We ran r2SCAN on crystalline silicon (Fd-3m) with 7.7×10²⁰ cm⁻³ of tin impurities occupying 1.56% of the lattice sites (periodically repeated neutral impurity with -43m point symmetry, at the pure host's r2SCAN lattice constants) (remark: not checked against measurements) and found that its average Sn nearest-neighbor distance is 2.525 Å, its Sn off-centering distance is 0.00 Å and its average bond length of the replaced host atom before doping is 2.357 Å.